Calculated properties

PBE predicts that Ni4CoMn3 [Cmmm] (+0.8% equibiaxial strain in (001)) has a largest local spin magnetic moment μ_spin of 3.429 μB and a mean biaxial stress (tension positive) of 2.370 GPa.